compound & system & functional & remark & s-projected atomic spin population (PAW sphere) [electrons] & l = 1 projected spin population in the atom's PAW augmentation sphere [electrons] \\
\hline
amorphous InGaZnO4 (cooled at 270 K/ps) & O atom (neighbours In at 2.07 Å (which has 6 O), In at 2.07 Å (4 O), In at 2.17 Å (6 O); 3.09 Å from the defect) at an O vacancy (charge +1; the missing O was bonded to 1 In, 1 Ga and 2 Zn; nearest metals Ga at 1.9 Å, In at 2.2 Å, Zn at 2.4 Å, Zn at 2.6 Å and Ga at 3.4 Å) & LAK on r2SCAN geometries & a learned potential made the glass; this form is never the stable one in HSE06 & 0.004 & 0.048 \\